HSE06 gives Sn substituting for Ir (12-fold site) in Ir3Si in I4/mcm (1 in 24) a density of states within about 0.4 eV of the Fermi level of 0.332 states/eV per atom. mBJ predicts that PbGeSn4S4TeSe in Cm, monoclinic has a hole mass (harmonic mean over directions) of 0.308 m_e.